First-principles data

vdW-DF-cx gives the NbMoSi (001) surface (#62) (16.1 Å film) a WF of 4.25 eV.
PET-OMat-S (machine-learned potential) predicts that titanium at the gallium position in chalcopyrite AgGaS2 (1 in 8) has a substitution energy of -0.99 eV.
HSE06 gives the CoPt (001) surface (#129) (21.7 Å film) a calculated VBM–CBM gap of 0.00 eV. Experiment gives bulk CoPt (P4/mmm) a band gap of 0 eV (metallic, no gap).
WC gives the CoPTe (010) surface (#29) (17.4 Å film) (remark: doubtful: it includes the strain energy of another functional's geometry) a surface energy γ of 0.85 J/m^2.
HSE06 gives a neutral zirconium-on-iron antisite defect in Fe2ZrO5 (#63) (48-atom cell, from the pure elements) (remark: doubtful: it includes the strain energy of another functional's geometry) an E_form of -4.65 eV.
r²SCAN gives manganese at the magnesium position in MgTiFe4 (#216) (1 in 4) (remark: doubtful) a substitution energy of -0.65 eV.
rMS-RPBEl gives zinc at the cobalt position (site 1 of 2) in G-phase Ti6Co7Al16 (1 in 7) (remark: doubtful: it includes the strain energy of another functional's geometry) a substitution energy of 1.40 eV.
HSE06 gives lead at the germanium position in Cu2ZnGeTe4 (#82) (1 in 4) (remark: doubtful) a calculated widest band gap in the vicinity of the Fermi level of 0.396 eV.
SCAN+rVV10 gives BaRhBiO6 (#149) a calculated widest band gap in the vicinity of the Fermi level of 1.052 eV and a calculated energy of the lowest unoccupied state relative to the highest occupied state of 0.105 eV.
PBEsol gives Cl substituting for O (site 1 of 3) in Sr2MgMoO6 (P-1) (1 in 24) (remark: doubtful) a net μ_spin per cell of 0.254 μB and a largest atomic spin magnetic moment of 0.048 μB.
PBEsol predicts that a neutral vacant indium site (6-fold site) in Ba3Mg2In7 (#12) (36-atom cell) has a density of states within about 0.4 eV of the Fermi energy of 0.488 states/eV per atom.
r²SCAN predicts that SrAuBi2 (P4/nmm) has a calculated VBM–CBM gap of 0.00 eV.